{"formula": "bare AlN(101̄0)", "case": "reaction NH3(g) → NH2* + H* (dissociative adsorption; NH2 goes to the Al atom and H to the N atom) at two top atoms that face each other across a trough (bare Al and bare N), cell cross-section 1.23 nm² parallel to the surface", "xc": "r2SCAN+rVV10", "length of the newly formed N-Al bond in the product [Å]": 1.85, "length of the newly formed H-N bond in the product [Å]": 1.04}